Calculated properties

Compound; Symmetry; Theory; Average Ta Bader charge [e]; Average Al Bader charge [e]
Ta11Al4; P2/m; r²SCAN; 0.03; -0.07